First-principles data

When IrAl2 intermetallic (space group P4/mmm, no. 123) (+1% uniaxial strain along [110]) is calculated with RPBE (remark: without LO-TO splitting), the maximum zone-center phonon frequency (no LO-TO splitting) is 362 cm-1.